Ru at the Σ11 (332)[1-10] symmetric tilt grain boundary in fcc Cu, 0.83 solute atoms per nm² by PBEsol (remark: the same calculation in r2SCAN missed its lab check) => segregation energy from its most stable site in bulk Cu (negative if bound) (most stable site) -0.06 eV